Calculations on Te diffusion in the Rh bulk with RPBE (remark: the same calculation in r2SCAN missed its lab check) yield a migration barrier of the pair of substitutional Te and a vacancy on Rh sites of 1.75 eV.